Computed values

Formula	System	Method	Remark	¹⁷O quadrupolar coupling constant C_Q [MHz]
amorphous oxide of In and Ga in the atomic ratio 1:5	O atom (bonded to 3 Ga; 3.02 Å from the defect) at interstitial H (charge -1; as H on metal; nearest metals Ga at 1.7 Å, In at 2.0 Å, Ga at 3.1 Å, Ga at 3.2 Å and Ga at 3.2 Å)	LAK on r2SCAN geometries	such values missed their lab check; a learned potential made the glass; usually not the lowest form at this charge; includes a lasting rearrangement of the glass	4.75